Simulation summary

When the reaction SnCl4 → SnCl3* + Cl* on dried amorphous SiO2 with 1.4 × 10¹⁴ free OH/cm² and strained, exposed surface Si (1.45 nm² cell, gas at 10 Pa) is calculated with transition-state theory on HSE06-D3(BJ)//r2SCAN+rVV10 (remark: r2SCAN+rVV10 missed its lab check on sticking probabilities; an unconfirmed saddle; one patch of a glass that a learned potential made; the product can fall back, so it assumes a further step that takes 1 s; the slab has a lower form; with estimated vibrations), the log10 of the net turnover frequency in s⁻¹ at 150 °C, neglecting competing reactions is 2.5, the log10 of the net turnover frequency in s⁻¹ at 250 °C, neglecting competing reactions is -0.3, the log10 of the net turnover frequency in s⁻¹ at 350 °C, neglecting competing reactions is -2.3 and the log10 of the net turnover frequency in s⁻¹ at 450 °C, neglecting competing reactions is -3.8. We ran rev-vdW-DF2 on the reaction CHNH2* → NH2* + CH* on Al-terminated γ-TiAl(110) and found that its TS C···N distance (bond cleavage) is 2.02 Å, its abs(ν_imag) at the TS, rigid slab is 382 1/cm, its Q_ads^TS (Bader, net) is -2.00 e and its ZPE difference between transition state and initial state is -0.09 eV. When an O atom (bonded to 2 In and 1 Zn at 1.91 to 2.05 Å) in amorphous In-Zn oxide (In:Zn = 1:1) (defect-free, quenched sample 1) is calculated with r2SCAN (remark: such values missed their lab check; a learned potential made the glass), the ¹⁷O quadrupolar coupling constant C_Q is 5.20 MHz and the quadrupolar asymmetry parameter η_Q is 0.77. We ran PBEsol on the band of the Si-O stretch of OH bonded to Si (the lower in wavenumber of 2 such; 2 modes per cell) on amorphous Si2N2O with 1.7 NH2, 3.4 OH and 3.4 NH per nm² (1.2 nm² cell) (remark: not checked against measurements; one small patch, and a learned potential made the glass; rough, from few k-points) and found that its total in-plane IR intensity per cell (both components added) is 290 km/mol. We ran r2SCAN on carborundum (F-43m) (in tension along [100], other stresses relaxed) and found that its Cauchy stress at 15% tensile strain is 56.7 GPa, its Cauchy stress at 17.5% tensile strain is 65.3 GPa, its Cauchy stress at 20% tensile strain is 73.2 GPa, its Cauchy stress at 22.5% tensile strain is 80.3 GPa, its Cauchy stress at 25% tensile strain is 86.4 GPa and its Cauchy stress at 27.5% tensile strain is 91.4 GPa. We ran r2SCAN on a Ga atom (bonded to 4 O; 3.61 Å from the defect) at an O vacancy (charge 0; the missing O was bonded to 1 In and 2 Ga; nearest metals In at 1.7 Å, Ga at 1.8 Å, Ga at 2.5 Å, Ga at 3.3 Å and In at 3.4 Å) in amorphous InGaO_x (In/Ga = 2/1) (remark: such values missed their lab check; a learned potential made the glass; includes a lasting rearrangement of the glass; the sign means little, as η is near 1) and found that its ⁷¹Ga NMR quadrupolar coupling parameter C_Q is -16.1 MHz and its quadrupolar asymmetry parameter η_Q is 0.99. We ran ωB97M-V/SMD//B3LYP-D4 on the aqueous cleavage of the Si-O bond of Si(OSiH3)2Cl-OSiH3 (a cluster model of SiO2) by HF (3 further explicit waters, etchant at 1 mol/L, associative path) (remark: this method missed its lab check) and found that its electronic energy change on forming the reactant complex from the isolated reactants is -27.2 kJ mol⁻¹, its relative electronic energy of TS1 (Si–F formation and 2 H transfers, separated reactants taken as zero) is -17.4 kJ mol⁻¹, its electronic energy of the first intermediate (adduct) relative to the separated reactants is -41.1 kJ mol⁻¹, its electronic energy of the hydrogen-transfer transition state (TS2) referenced to the infinitely separated reactants is -22.5 kJ mol⁻¹, its electronic energy change from the separated reactants to transition state 3 (Si-O bond dissociation) is -17.8 kJ mol⁻¹ and its electronic energy ΔE of the product complex referenced to the free reactants is -28.3 kJ mol⁻¹. We ran CCSD(T)//PBE0-D3(BJ) on the gas-phase reaction GaCl(OH)2 → Ga(OH)2 + Cl (remark: not checked against measurements) and found that its bond dissociation enthalpy, ΔH_298 is 417.6 kJ mol⁻¹. We ran r2SCAN with HSE06 band edges on Ru on the Hf site (RuHf) in hafnium(IV) silicate (I41/amd) (in the growth that favours it most, with chemical potentials relative to the elements of -1.39 eV for Ru and -9.45 eV for Hf) (remark: not checked against measurements) and found that its defect formation enthalpy with the Fermi energy at midgap is 2.42 eV. When an isolated system of one neutral bromine atom and one neutral lanthanum atom (lowest electronic state found, relative to the separate atoms) is calculated with scalar-relativistic LDA (remark: not checked against measurements), the V(r = 0.7 Å) is 935.5 eV, the V(r = 0.8 Å) is 561.9 eV, the V(r = 0.9 Å) is 354.5 eV, the V(r = 1 Å) is 233.8 eV, the V(r = 1.1 Å) is 158.1 eV and the V(r = 1.2 Å) is 108.1 eV. We ran PBEsol (partly with r2SCAN force constants) + T-matrix and Boltzmann transport on O on the N site (ON) in beta-trisilicon tetranitride (2c (on the threefold axis) N site, charge -1, no free-carrier scattering, averaged over directions) (remark: the same calculation in r2SCAN missed its lab check on dopants that give free carriers; the defect's scattering is probably a little low; this method makes the pure crystal's conductivity far too high) and found that its lattice thermal conductivity κ_L (300 K, 1e17 defects/cm³) is 163 W m⁻¹ K⁻¹, its phonon heat conductivity for 1 × 10¹⁸ defects per cubic centimetre at 300 K is 161 W m⁻¹ K⁻¹, its κ_lat(300 K) at a defect concentration of 1×10¹⁹ cm⁻³ is 146 W m⁻¹ K⁻¹, its lattice thermal conductivity (LTC) with 1 × 10^20 defects/cm^3 at T = 300 K is 92.0 W m⁻¹ K⁻¹ and its κ_lat(300 K) at a defect concentration of 1×10²¹ cm⁻³ is 38.4 W m⁻¹ K⁻¹. When free-standing Janus WSSe ML (2H) containing W at one S site is calculated with rev-vdW-DF2 (remark: such values missed their lab check), the (0/−1) acceptor level above the valence band is 1.41 eV, the (0/−1) acceptor level below the conduction band is 0.33 eV and the defect level ε(0/-1) with respect to the vacuum level is -4.23 eV. We ran r2SCAN ΔSCF on r2SCAN+rVV10 geometries on a surface Hf atom (bonded to 6 O, and to Cl of the adsorbate; 1.3 Å below the adsorbate-free surface's top heavy atom) beside reacted Si(nPr)Cl3 (split into C3H7Cl2Si (on O) and Cl (on Hf)) on OH-terminated amorphous HfO2 (6.7 OH nm⁻²) (coverage 0.84 per nm²) (remark: its lab check passed, but had no case like this; one small patch, and a learned potential made the glass; other products may be lower; less sure for a transition metal in a compound) and found that its binding energy offset of the hafnium 4f7/2 photoemission peak from the substrate's own peak is 0.93 eV, its initial-state Hf 4f7/2 chemical shift referenced to the substrate signal is 0.76 eV and its final-state contribution to the Hf 4f7/2 core-level shift relative to the substrate peak is 0.17 eV. We ran HSE06 ΔSCF on a Si atom (bonded to 3 O at 1.62 to 1.65 Å and 1 Si at 2.62 Å; 1.4 Å from the defect's centre; 3.3 Å into the amorphous SiO2 from the interface) at an O vacancy (charge 0; 3.0 Å into the amorphous SiO2 from the interface) in a stack of SiO2/Si0.75Ge0.25(001) strained to Si (remark: atoms' shifts narrowly missed their lab check; one small model of the interface; the alloy is an ordered stand-in; the frozen core made Si's shifts 12% too large in test molecules) and found that its Si 2p core-level shift relative to the same atom in the defect-free structure is -0.65 eV. We ran HISS on vacant O site in low-density amorphous InGaZnO4 (mass density 5.24 g/cm³) (remark: a learned potential made the glass; not checked against measurements) and found that its sample-to-sample standard deviation of the +2/0 charge-state transition level, between the ground-state sites of each charge is 0.17 eV. We ran harmonic transition-state theory on r2SCAN+rVV10//rev-vdW-DF2 on the reaction Rh(CH2CHCH2)* + H* → Rh* + CH3CHCH2* on Rh(111) (remark: the same calculation in rev-vdW-DF2 missed its lab check on barriers; the saddle is only one stage's, and another may be higher; DFT didn't follow the whole path; the slab's lower magnetic state isn't used) and found that its lg(k_f/s⁻¹) at 200 °C, site-normalised, unit coverages is 3.7, its lg(k_f/s⁻¹) at 300 °C, site-normalised, unit coverages is 5.2, its lg(k_f/s⁻¹) at 400 °C, site-normalised, unit coverages is 6.3 and its log10 of the reverse rate constant in s⁻¹ at 300 °C, per site at unit coverages is 11.0. When an O vacancy near the interface of Al2O3 on GaN(0001) (1.1 Å into the amorphous Al2O3 from interface 2, the N face, (000-1), of GaN against Al2O3, at a site bonded to 3 Al) is calculated with HSE06 (remark: one site in one model; one charge is only metastable; the glass itself may hold the carrier; the defect moves or rebonds away from this site; not converged with the cell's size; this method missed its lab check), the vertical trap level above E_V of GaN, charge state -2 → -1 is 3.45 eV, the Franck-Condon shift in the final state of the -2 → -1 charge transition is 0.66 eV and the ΔQ between the relaxed geometries of charge states -1 and -2 is 2.5 amu^½ Å. When Ni2CaSi (P63/mmc) ((10-10) top surface, current in that plane and perpendicular to [-12-10], single crystal with fully diffuse surfaces) is calculated with r2SCAN + a Boltzmann size-effect model (remark: not checked against measurements; its bulk resistivity comes from a calculation that missed its lab check), the thin-film resistivity at 295 K and 5 nm thickness is 92.3 micro-ohm cm, the thin-film resistivity at 295 K and 10 nm thickness is 67.0 micro-ohm cm and the thin-film resistivity at 295 K and 20 nm thickness is 53.1 micro-ohm cm. We ran a collision-limit estimate on PBE0-D3(BJ) on the gas-phase reaction Sb(NiPr2)3 → Sb(NiPr2)2 + NiPr2 (remark: not checked against measurements) and found that its log10 of the upper-bound first-order rate constant (s⁻¹) in the high-pressure limit at 200 °C is 1.1, its log10 of the upper-bound first-order rate constant (s⁻¹) in the high-pressure limit at 300 °C is 4.6 and its log10 of the upper-bound first-order rate constant (s⁻¹) in the high-pressure limit at 400 °C is 7.1. We ran HSE06 on r2SCAN geometries on an O atom (bonded to 3 Ga; 2.79 Å from the defect) at an O vacancy holding one H (charge +1; as H on metal; the missing O was bonded to 3 Ga; nearest metals Ga at 1.7 Å, Ga at 1.8 Å, Ga at 2.2 Å, Ga at 3.5 Å and Ga at 3.5 Å) in amorphous GaZnO_x (Ga/Zn = 5/1) (remark: such values missed their lab check; a learned potential made the glass) and found that its ¹⁷O quadrupolar coupling constant C_Q is 5.13 MHz. We ran scalar-relativistic r2SCAN on an isolated system of one neutral neon atom and one neutral tin atom (lowest electronic state found) and found that its highest occupied one-electron energy level at an internuclear separation of 0.5 Å is -4.84 eV, its highest occupied one-electron energy level at an internuclear separation of 0.6 Å is -5.26 eV, its highest occupied one-electron energy level at an internuclear separation of 0.7 Å is -5.04 eV, its highest occupied one-electron energy level at an internuclear separation of 0.8 Å is -4.73 eV, its highest occupied one-electron energy level at an internuclear separation of 0.9 Å is -3.94 eV and its highest occupied one-electron energy level at an internuclear separation of 1 Å is -4.62 eV. We ran rev-vdW-DF2//r2SCAN+rVV10 on the etch step Cl2(g) → 2 Cl (each on 1 Al and 2 Ni) (Cl2 breaking its Cl-Cl bond) on NiAl(110) at zero adsorbate coverage (0.92 nm² cell) (remark: not checked against measurements) and found that its energy of reaction, separated reactants to product is -3.73 eV. We ran r2SCAN+rVV10 on one K atom on free-standing monolayer GaSe with one Se vacancy in the upper face (at the transition state for passing through) and found that its out-of-plane position relative to the sheet centre plane is -2.61 Å, its Bader partial charge of potassium is 0.78 e, its local magnetic moment on the K atom from Hirshfeld partitioning is 0.03 μB, its N↑ − N↓ is 1 μB, its closest K–Se distance is 2.85 Å and its distortion energy of the sheet is 4.54 eV. When InAs (F-43m) (in tension along [110], other stresses relaxed) is calculated with r2SCAN, the lowest normal-mode frequency of a small supercell at tensile strain ε = 20% (centre-of-mass translations omitted, negative for an unstable mode) is 1.21 THz.